DFT results

CuNi₄Hf (F4̄3m) / MACE-MPA-0 (machine-learned potential) / isotropic shear modulus μ (Hill approximation): 79.50 GPa / VRH-averaged elastic modulus E: 209.2 GPa / c11: 273.9 GPa / c12: 147.4 GPa / c44: 92.62 GPa / isotropic Poisson ratio (VRH): 0.316
ordered Ga₀.₂₅In₀.₅Al₀.₂₅N (I4̄) / PET-OMAD-S (machine-learned potential) / isotropic shear modulus μ (Hill approximation): 68.51 GPa / VRH-averaged elastic modulus E: 179.7 GPa / c11: 213.5 GPa / c12: 136.0 GPa / c13: 131.2 GPa / c33: 204.1 GPa